Simulation summary

## H/Si(100)-(2×1) (1 ML, one H per dimer atom), C atom (in C10H10Ni; bonded to H, 2 C and Ni; one of 8 alike) of reacted NiCp2 (inserted into a surface Si-Si bond), at a coverage of 0.85/nm²
r2SCAN ΔSCF on r2SCAN+rVV10 geometries results
remark: not checked against measurements; other products may be lower
core-level C 1s binding-energy shift (relative to C bonded to 4 H in gaseous CH4): -1.61 eV
initial-state part of the C 1s shift (relative to C bonded to 4 H in gaseous CH4): 1.25 eV
final-state (screening) part of the C 1s shift (relative to C bonded to 4 H in gaseous CH4): -2.86 eV

## Dy2O3 (Ia-3), B on O's site, with the pure elements as reservoirs
hybrid DFT (HSE06) results
remark: the guest's 4f shell is frozen; not checked against measurements
formation energy with Fermi level at valence band top (charge -1): 13.37 eV
formation energy with Fermi level at valence band top (charge -3): 24.13 eV